First-principles data

We ran r²SCAN+rVV10 on the reaction Si-N + H2 → Si-H + H-N of one molecule with one Si-N bond in amorphous SiCN:H with a hydrogen content of 21 at.% (simulation cell Si46N32C26H28) (at one 1.81 Å bond picked as typical, with the attacked Si bonded to 3 N and 1 C, and the leaving N to 3 Si at angles of 113° and 121° to the bond, in the product) (remark: the glass is a bond-switching model; other bonds change too) and found that its separation between the Si under attack and the departing N is 2.70 Å, its separation between the Si under attack and the incoming molecule's attacking H is 1.46 Å, its H(attacking)–H(transferred) distance is 1.88 Å and its distance between the leaving N and the transferred H is 1.02 Å.